Simulation summary

When In5 Mn1 Pt6 [Immm] is calculated with SevenNet-0 (machine-learned potential) (remark: doubtful: it relaxed to a cell whose proportions differ from the given one's by over 8%), the lowest zone-center optical phonon frequency (negative if imaginary) is 31.29 cm⁻¹. When I1 Li6 O5 P1 [F-43m] is calculated with DFT-LDA, the lowest zone-center optical phonon frequency (negative if imaginary) is 126.6 cm⁻¹. When silicon diselenide [I-42d] (6 GPa) is calculated with TASK, the electron band mass is 0.37 mₑ. When Pt2 Se5 Te3 Zr2 [Pm] is calculated with DFT-LDA, the density of states N(E) averaged over approximately EF ± 0.4 eV is 0.226 states/eV per atom.